{"compound": "cubic Mn6FeGaN2", "space_group": "Fm-3m", "system": "O replacing N (O_N), 1 in 8", "method": "r2SCAN meta-GGA", "density of states within about 0.4 eV of the Fermi energy [states/eV per atom]": 0.503, "electron spin polarization in an energy window around EF [%]": -38.86, "net spin magnetisation per cell [μB]": 90.53, "maximum site-projected spin moment [μB]": 3.177}
{"compound": "tetragonal Ga2SiS", "space_group": "I-42d", "system": "Zn replacing Ga (Zn_Ga), 1 in 20", "method": "HISS", "theoretical max. energy gap near EF [eV]": 1.281, "theoretical E_gap (HOMO-LUMO) [eV]": 0.608, "net spin magnetisation per cell [μB]": 1, "maximum site-projected spin moment [μB]": 0.153}
{"compound": "tetragonal Mn2CuGe", "space_group": "P4/mmm", "system": "neutral H at an interstitial site (H_i), 32-atom cell", "method": "r2SCAN+rVV10", "density of states within about 0.4 eV of the Fermi energy [states/eV per atom]": 0.568, "electron spin polarization in an energy window around EF [%]": -30.31, "net spin magnetisation per cell [μB]": 48.67, "maximum site-projected spin moment [μB]": 3.212}
{"compound": "Ga6PAs2Sb3", "space_group": "Cm", "system": "neutral Sb interstitial, 36-atom cell", "method": "r2SCAN meta-GGA", "largest host-atom relaxation distance [angstrom]": 0.930}